DFT results

Task: estimate the r²SCAN+rVV10 result for P substituting for O (site 3 of 5) in MgCrO4 in C2/m (1 in 32).
Answer: substitution energy E_sub 4.12 eV

Q: What does PET-OMAD-S (machine-learned potential) give for Nb substituting for Zr in HfZrAsP in P63mc (1 in 8)?
A: The substitution energy E_sub is 1.34 eV.

Q: What does r²SCAN+rVV10 give for a Pt(Cd) center in Sr2PbO4-type cadmium stannate (1 in 8) (remark: doubtful: it includes the strain energy of another functional's geometry)?
A: The substitution energy E_sub is 2.61 eV.

Task: estimate the DFT-r2SCAN result for a Ge(Si) center in MgRhRuSi in #216 (1 in 8).
Answer: substitution energy E_sub 0.76 eV

Task: estimate the r²SCAN+D3(BJ)+SOC result for an As(Se) center in PtS2Se2Zr in #164 (1 in 8) (remark: doubtful: it includes the strain energy of another functional's geometry).
Answer: substitution energy E_sub 0.92 eV

Q: What does r²SCAN+rVV10 give for a Cr(Ge) center in Ge2Hf3 in #127 (1 in 12) (remark: doubtful: it includes the strain energy of another functional's geometry)?
A: The substitution energy E_sub is 3.18 eV.

Task: estimate the PET-OMat-S (machine-learned potential) result for a Te(Se) center in NSeTi3 in #63 (1 in 6).
Answer: substitution energy E_sub 1.39 eV

Task: estimate the DFT-r2SCAN result for a Li(Pt) center in AlCuPt2 in #123 (1 in 16).
Answer: substitution energy E_sub 0.64 eV